Simulation summary

PBEsol+SOC gives ilmenite NiTiO3 [R-3] (at 8 GPa) a largest spin moment on one atom of 1.484 μB and a largest orbital moment on one atom, in size of 0.137 μB. Experimentally, NiTiO3 (R-3) at ambient pressure has an ordered moment of 2.3 μB (for Ni, neutron diffraction).

ωB97X gives O [P42/mnm] a largest spin moment on one atom of 0.838 μB.

PBEsol+SOC gives K3CrO8 [#121] a largest spin moment on one atom of 1.096 μB and a largest orbital moment on one atom, in size of 0.029 μB.

BLYP+U gives MnAl2TiO6 [R3] (+1% biaxial strain in the (0001) plane) (remark: not the ground state) a largest spin moment on one atom of 4.624 μB.